Computed values

compound  symmetry  system  theory  remark  result
GaCuPdBa  R3m, No. 160  +3% biaxial strain in the (0001) plane  DFT (r2SCAN)  -  lattice constant a 4.521 Å; lattice constant c 16.56 Å; density 6.406 g/cm³; mean distance to the nearest neighbour 2.736 Å; shortest distance from Pd to its first shell of neighbours 2.621 Å; longest distance from Pd to its first shell of neighbours 2.690 Å
Pb3SrS4  R-3m, No. 166  +0.5% uniaxial strain along [1-100]  DFT (r2SCAN)  without LO-TO splitting  highest zone-center phonon 249 cm-1
CuNi4Sc  F-43m, No. 216  at 6 GPa  WC  -  density of states within about 0.2 eV of the Fermi level 1.013 states/eV per atom
ScAuO2  P63/mmc  -  PET-OMat-S (machine-learned potential)  -  mean lattice thermal conductivity at 300 K 14.60 W/(m K); lattice thermal conductivity across the c axis at 300 K 11.82 W/(m K); lattice thermal conductivity along the c axis at 300 K 20.17 W/(m K); mean lattice thermal conductivity at 300 K with a single isotope of each element 14.61 W/(m K)
AgPdPtSi  P4mm, No. 99  -  MS-PBEl  -  density of states within about 0.2 eV of the Fermi level 0.276 states/eV per atom; mean Fermi velocity 7.328 10⁵ m/s
CaAl2S4  P-42m  -  DFT (r2SCAN)  without LO-TO splitting  highest zone-center phonon 496 cm-1
HgCd2ZnS3Se  Pm, No. 6  -  r²SCAN+D4  -  calculated band gap 0.88 eV
AlNi3  Fm-3m, No. 225  -  SCAN  -  density of states within about 0.2 eV of the Fermi level 0.704 states/eV per atom; mean Fermi velocity 3.009 10⁵ m/s
MgAgCsTe2  I-4m2, No. 119  -  DFT (r2SCAN)  -  lattice constant a 4.608 Å; lattice constant c 16.00 Å; density 5.087 g/cm³; mean distance to the nearest neighbour 3.088 Å; shortest distance from Te to its first shell of neighbours 2.862 Å; longest distance from Te to its first shell of neighbours 2.862 Å
Ge5C  P-3m1  -  GFN1-xTB (tight binding)  -  volume 20.5 Å³/atom
ordered Sr0.25Ca0.75O  Pm-3m, No. 221  +3% biaxial strain in the (001) plane  PBEsol+D3(BJ)  -  volume 14.7 Å³/atom
InTi2C  R3m, No. 160  -  DFT-LDA  doubtful: it includes the strain energy of another functional's geometry  formation energy -0.74 eV/atom